Simulation summary

At the GGA-PBEsol level, a sheet of Ta<sub>2</sub>S (remark: doubtful: it includes the strain energy of another functional's geometry) shows an energy of formation of -0.63 eV per atom. According to PET-OMat-S (machine-learned potential), Ni<sub>2</sub>CoTiSi<sub>2</sub> (space group P2<sub>1</sub>/m) has an energy of formation of -0.65 eV per atom. At the r²SCAN+SOC level, a sheet of ReMo<sub>2</sub>Se<sub>6</sub> (space group Cm) (1 layer) (remark: doubtful: it includes the strain energy of another functional's geometry) shows an energy of formation of -0.52 eV per atom. At the WC level, ordered OsSi<sub>0.5</sub>Ge<sub>0.5</sub> (space group P2<sub>1</sub>) (remark: doubtful: it includes the strain energy of another functional's geometry) shows an energy of formation of -0.14 eV per atom. At the GGA-PBEsol level, Ir<sub>2</sub>Y<sub>3</sub>Mg (space group P4/mmm) shows an energy of formation of -0.56 eV per atom. At the r2SCAN meta-GGA level, a sheet of Zr3Se4Te2 (space group C2/m) (1 layer) (remark: doubtful: it includes the strain energy of another functional's geometry) shows an energy of formation of -1.39 eV per atom. According to N12, Ga<sub>4</sub>Rh<sub>5</sub>Mo (space group P4/mmm) (remark: doubtful: it includes the strain energy of another functional's geometry) has an energy of formation of -0.68 eV per atom. At the MACE-MPA-0 (machine-learned potential) level, SnGe4Se2Te3 (space group R3m) shows an energy of formation of -0.18 eV per atom. At the GGA-PBEsol level, RhZr<sub>3</sub>N (space group Cmcm) shows an energy of formation of -1.16 eV per atom. At the optPBE-vdW level, Zr6In2N (space group Fm-3m) (remark: doubtful: it includes the strain energy of another functional's geometry) shows an energy of formation of -0.57 eV per atom. According to MS1, MgCaSe<sub>2</sub> (space group Amm2) has an energy of formation of -1.64 eV per atom. At the GGA-PBEsol level, Fe<sub>3</sub>Mg<sub>2</sub>P (space group R-3m) (remark: not the ground state) shows an energy of formation of -0.24 eV per atom. At the PET-MAD-S 1.6 (machine-learned potential) level, Ag<sub>3</sub>Pd (space group P6<sub>3</sub>/mmc) shows an energy of formation of -0.05 eV per atom. According to PET-MAD-S 1.6 (machine-learned potential), L12 Ru<sub>3</sub>Nb (space group Pm-3m) has an energy of formation of -0.14 eV per atom. At the HSE06 hybrid DFT level, Hg<sub>2</sub>Cd<sub>3</sub>Se<sub>2</sub>Te<sub>3</sub> (space group Cm) shows an energy of formation of -0.50 eV per atom. According to rev-vdW-DF2, Hf<sub>2</sub>ZrSe<sub>3</sub>S<sub>3</sub> (space group Cm) has an energy of formation of -1.54 eV per atom. At the LAK level, NbTaY<sub>2</sub>N<sub>4</sub>O<sub>2</sub> (space group Pm) shows an energy of formation of -2.20 eV per atom. At the SevenNet-0 (machine-learned potential) level, Au<sub>5</sub>YLa<sub>4</sub> (space group P4/mmm) shows an energy of formation of -0.81 eV per atom. At the BLYP level, Ca3Al2Si2 (space group Immm) (remark: doubtful: it includes the strain energy of another functional's geometry) shows an energy of formation of -0.56 eV per atom. According to r2SCAN meta-GGA, NbZr<sub>2</sub>Hf<sub>2</sub>N<sub>5</sub> (space group Imm2) has an energy of formation of -1.76 eV per atom. According to SevenNet-0 (machine-learned potential), Ga<sub>2</sub>Zn<sub>2</sub>MgBa (space group P-3m1) has an energy of formation of -0.33 eV per atom. According to PET-OMat-S (machine-learned potential), Na2LaYTeS3 (space group Pm) has an energy of formation of -1.70 eV per atom. At the MACE-MPA-0 (machine-learned potential) level, Ga<sub>6</sub>InP<sub>7</sub> (space group R3) shows an energy of formation of -0.39 eV per atom. At the r²SCAN-L level, AlGa3S4Se2 (space group Cm) shows an energy of formation of -0.85 eV per atom.